the tin–iodine neutral-atom pair in isolation (head-on impact, CM-frame energies, lowest electronic state obtained) was studied in scalar-relativistic r2SCAN (remark: not checked against measurements), where its minimum approach distance at an energy of 1 eV equals 2.089 Å, its minimum approach distance at an energy of 3 eV equals 2.003 Å, its minimum approach distance at an energy of 10 eV equals 1.818 Å, its minimum approach distance at an energy of 30 eV equals 1.572 Å, its minimum approach distance at an energy of 100 eV equals 1.266 Å and its minimum approach distance at an energy of 300 eV equals 1.006 Å.
an isolated pair of neutral Ba and Bi atoms (lowest electronic state found, head-on collision, by centre-of-mass energy) was studied in scalar-relativistic CCSD(T) (remark: not checked against measurements), where its minimum approach distance at an energy of 300 eV equals 1.074 Å, its minimum approach distance at an energy of 1000 eV equals 0.800 Å and its minimum approach distance at an energy of 3000 eV equals 0.585 Å.
an isolated pair of neutral Cs and Hg atoms (lowest electronic state found, head-on collision, by centre-of-mass energy) was studied in scalar-relativistic r2SCAN (remark: not checked against measurements), where its minimum approach distance at an energy of 1 eV equals 2.768 Å, its minimum approach distance at an energy of 3 eV equals 2.361 Å, its minimum approach distance at an energy of 10 eV equals 1.962 Å, its minimum approach distance at an energy of 30 eV equals 1.634 Å, its minimum approach distance at an energy of 100 eV equals 1.310 Å and its minimum approach distance at an energy of 300 eV equals 1.048 Å.
an isolated pair of neutral Sc and Pt atoms (lowest electronic state found, head-on collision, by centre-of-mass energy) was studied in scalar-relativistic Hartree-Fock (remark: not checked against measurements), where its minimum approach distance at an energy of 300 eV equals 0.856 Å, its minimum approach distance at an energy of 1000 eV equals 0.633 Å and its minimum approach distance at an energy of 3000 eV equals 0.450 Å.
Within scalar-relativistic PBE0, the tantalum–rhenium neutral-atom pair in isolation (head-on impact, CM-frame energies, lowest electronic state obtained) (remark: not checked against measurements) is found to have a minimum approach distance at an energy of 300 eV of 0.975 Å, a minimum approach distance at an energy of 1000 eV of 0.755 Å and a minimum approach distance at an energy of 3000 eV of 0.576 Å.
the nickel–xenon neutral-atom pair in isolation (head-on impact, CM-frame energies, lowest electronic state obtained) was studied in scalar-relativistic LDA (remark: not checked against measurements), where its minimum approach distance at an energy of 1 eV equals 1.853 Å, its minimum approach distance at an energy of 3 eV equals 1.742 Å, its minimum approach distance at an energy of 10 eV equals 1.557 Å, its minimum approach distance at an energy of 30 eV equals 1.341 Å, its minimum approach distance at an energy of 100 eV equals 1.087 Å and its minimum approach distance at an energy of 300 eV equals 0.867 Å.
the helium–thallium neutral-atom pair in isolation (head-on impact, CM-frame energies, lowest electronic state obtained) was studied in scalar-relativistic LDA (remark: not checked against measurements; lacks spin-orbit coupling, which matters here), where its minimum approach distance at an energy of 1 eV equals 1.815 Å, its minimum approach distance at an energy of 3 eV equals 1.541 Å, its minimum approach distance at an energy of 10 eV equals 1.234 Å, its minimum approach distance at an energy of 30 eV equals 0.968 Å and its minimum approach distance at an energy of 100 eV equals 0.697 Å.
an isolated pair of neutral Pb and Bi atoms (lowest electronic state found, head-on collision, by centre-of-mass energy) was studied in scalar-relativistic ωB97M-V (remark: not checked against measurements), where its minimum approach distance at an energy of 300 eV equals 1.094 Å, its minimum approach distance at an energy of 1000 eV equals 0.830 Å and its minimum approach distance at an energy of 3000 eV equals 0.617 Å.